First-principles data

compound & symmetry & theory & density of states within about 0.2 eV of the Fermi level [states/eV per atom] \\
\hline
Cr3Co3Ge2 & P-6m2 & DFT (r2SCAN) & 0.994 \\